DFT results

compound  space group  system  method  atomic volume [Å³ per atom]
ZnLiPt  I4mm, tetragonal  -  r²SCAN-L  13.8
Zn3Sr2BaO6  C2, monoclinic  pressurized to 6 GPa  BEEF-vdW  15.6